Computed values

We ran DFT-r2SCAN on Mn2NiMoO6 (R3) (at p = 2 GPa) (remark: doubtful) and found that its atomic volume is 10.2 Å3/atom.
When Cs2SiS3 (C2/m) ([100] axis strained uniaxially by +2%) is calculated with DFT-HSE06, the atomic volume is 34.8 Å3/atom.
When Ir2AuCu21 (P2/m) is calculated with PET-OMat-S (machine-learned potential), the atomic volume is 12.4 Å3/atom.
We ran PET-MAD-S 1.6 (machine-learned potential) on Al3BP4 (R3m) and found that its atomic volume is 18.4 Å3/atom.
We ran MS0 on Na2AgAuSe2 (P-6m2) and found that its atomic volume is 22.8 Å3/atom.
We ran DFT-PBEsol on BaRhCoSn2 (P4/nmm) and found that its atomic volume is 21.6 Å3/atom.
When Zn2CdHg2Se2Te3 (P1) (ordered, space group Cm, 46% unlike pairs) is calculated with Stillinger-Weber (force field), the atomic volume is 29.2 Å3/atom.
When Hg5ZnSe5Te (Pmm2) is calculated with DFT-r2SCAN, the atomic volume is 29.4 Å3/atom.
When Mg4CdZnS6 (P2/m) (at p = 4 GPa) is calculated with SevenNet-l3i5 (machine-learned potential), the atomic volume is 17.4 Å3/atom.
When Nb2Co2GeGa (Pmc21) is calculated with DFT-PBEsol, the atomic volume is 13.8 Å3/atom.
When La2NiVO6 (R-3) is calculated with DFT-HSE06 (remark: not the ground state), the atomic volume is 11.8 Å3/atom.
We ran DFT-PBEsol on TaNbSe5 (C2/m) and found that its atomic volume is 27.6 Å3/atom.